Li6NbO6Ta2 in P-31m by PBE → average DOS within approximately ±0.4 eV of the Fermi level 0.173 states/eV per atom
NbO6Sr2Ti in P4/mmm by PBEsol → lattice constant a 5.593 Å, c-axis length 3.971 Å
AlBGa2P4 in P-42m by SCAN → calculated bandgap energy 1.35 eV
AuMg3(0001) surface in P-3c1, 8.6 Å film by PET-OMat-S (machine-learned potential) → surface energy γ 0.76 J/m2
zinc tin trioxide in C2/m by rigid-ion Morse (force field) → atomic volume 12.7 Å3/atom
ordered In0.5Al0.25Ga0.25P(010) surface in Cm, 6.1 Å film by PBE → E_vac − E_CBM 4.73 eV
AlIn2Sb3(11-20) surface in P3m1, 6.8 Å film by PBE0@PBE → E_vac − E_CBM 4.11 eV
alpha-zirconium in P63/mmc, neutral N interstitial (N_{i}), 36-atom cell by LAK → average DOS within approximately ±0.4 eV of the Fermi level 0.800 states/eV per atom